{"formula": "Bi2RuFeO6", "sg": "Pmm2", "case": "+1% biaxial strain in the (100) plane", "xc": "DFT-LDA", "remark": "doubtful", "calculated band gap [eV]": 0.00}
{"formula": "Ga2NP", "sg": "R3m", "xc": "GGA-PBEsol", "density [g/cm³]": 4.922, "mean distance to the nearest neighbour [Å]": 2.065, "lattice constant a [Å]": 3.510, "lattice constant c [Å]": 17.50, "mean distance from the Ga site to its first shell of neighbours [Å]": 2.063}
{"formula": "NaBiTi2O6", "sg": "P4/mmm", "xc": "DFT-LDA", "remark": "doubtful", "hole mass (harmonic mean over directions) [m_e]": 1.463}
{"formula": "ordered Hf0.25Zr0.75O2", "sg": "I-42m", "xc": "GGA-PBE", "volume [Å³ per atom]": 11.5}
{"formula": "tetragonal PbTiO3", "case": "(001) plane strained biaxially by -1%", "xc": "GLLB-SC", "calculated band gap [eV]": 3.13}
{"formula": "SnGe5Te6", "sg": "Pm", "xc": "GLLB-SC", "calculated band gap [eV]": 0.48}
{"formula": "Mg10GeBi", "sg": "C2", "xc": "GGA-PBE", "energy of formation [eV per atom]": -0.03}
{"formula": "TiSnS4", "sg": "I-4", "case": "+1.5% uniaxial strain along [001]", "xc": "DFT-LDA", "energy relative to the unstrained cell [meV/atom]": 0.424, "uniaxial stress, positive in tension [GPa]": 0.394}